Computed values

| Compound | Space group | Method | Result |
|---|---|---|---|
| Ca4N2ClI | P-6m2, #187 | DFT (PBEsol) | volume 20.2 Å³ per atom |
| KBrF6 | R-3m, #166 | r2SCAN meta-GGA | formation energy -1.60 eV per atom |